Calculated properties

With r²SCAN+D4, we obtain for mercury(II) bromide iodide [P4$_{2}$mc, #105] a smallest energy separation to the next band among states near the valence band maximum of 0.00 eV, an effective hole mass m$_{h}$* along the direction of smallest mass of 1.08 m_0, a maximum eigenvalue of the hole effective-mass tensor of 2.21 m_0, a separation ΔE between the top valence band and the next lower band at the hole band edge of 0.00 eV, an average in-plane hole effective mass of 1.08 m_0 and an energy separation between the CBM and the opposite-spin conduction band edge of 0.00 eV.
With r²SCAN+rVV10, averaged at 300 K, we obtain for CuTeSCl [P2$_{1}$/c, #14] a direction-averaged hole mass of 2.99 m_0.